First-principles data

At the r²SCAN level, Pt2PdAl (Fmmm) shows a density of states within about 0.4 eV of the Fermi energy of 0.521 states/eV per atom.

According to MACE-MPA-0 (machine-learned potential), Pd₃InCu₂ intermetallic (No. 164) has an elastic stiffness constant C44 of 55.16 GPa, a Poisson's ratio (Hill) of 0.358, a polycrystalline longitudinal sound velocity of 4.151 km/s, a S-wave velocity of the polycrystalline material of 1.951 km/s and a Debye temperature derived from elastic moduli of 261.5 K.

According to TPSS, ordered CaSn₀.₅Ge₀.₅Se₂ (No. 10) has an effective mass of electrons of 0.22 m₀.

At the PET-OMAD-S (machine-learned potential) level, Cu₂HgGeSe₂Te₂ (No. 42) shows a polycrystalline shear modulus in the Voigt-Reuss-Hill approximation of 18.62 GPa, a VRH-averaged elastic modulus E of 50.29 GPa, a Poisson's ratio (Hill) of 0.351, a polycrystalline longitudinal sound velocity of 3.488 km/s, a S-wave velocity of the polycrystalline material of 1.673 km/s and a Debye temperature derived from elastic moduli of 190.6 K.

According to r²SCAN, Al₆As₅N (No. 157) has a ρ of 3.783 g/cc, an average nearest-neighbor distance of 2.224 Å, an a-axis lattice constant of 6.660 Å, a cell length c of 6.291 Å, an average nearest-neighbor distance around N (CN = 4) of 1.961 Å and an average nearest-neighbor distance around As (CN = 4) of 2.453 Å.

At the HSE12s level, ordered Sn₀.₂₅Si₀.₇₅ (No. 166) (biaxial ε_∥ = +3%, (0001) plane) shows a theoretical bandgap of 0.52 eV.

At the HSE level, MgBeZn2Te4 (R3m) (-2.4% biaxial strain in the (10-10) plane, other dimensions held) shows a lowest zone-center optical phonon frequency (negative if imaginary) of 31.19 1/cm.

At the r²SCAN level, the barium copper hafnium sulfide BaCu₂HfS₄ (No. 23) (+1.2% [100] uniaxial strain) shows a lowest zone-center optical phonon frequency (negative if imaginary) of 30.19 1/cm, a relative permittivity ε_r (electronic contribution, averaged over directions) of 5.869 and an orientationally averaged refractive index in the long-wavelength limit of 2.423.

At the r²SCAN level, Cs₂ThCl₅I (No. 107) shows a ρ of 3.837 g/cc, an average nearest-neighbor distance of 2.989 Å, an a-axis lattice constant of 7.892 Å, a cell length c of 11.15 Å and an average nearest-neighbor distance for chlorine atoms of 2.679 Å.

At the r²SCAN level, B₄P₂AsSb (No. 38) shows a mean atomic volume of 13.7 Å³/atom.

According to BEEF-vdW, the zirconium osmium silicide ZrOsSi (No. 189) (cell parameters taken from ZrOsGe) has a density of states within about 0.2 eV of the Fermi energy of 0.481 states/eV per atom.

According to MACE-MPA-0 (machine-learned potential), PdP₂O₆ (No. 53) (-1.5% [100] uniaxial strain) has an elastic strain energy of 0.979 meV/atom and a uniaxial stress σ (positive in tension) of -1.349 GPa.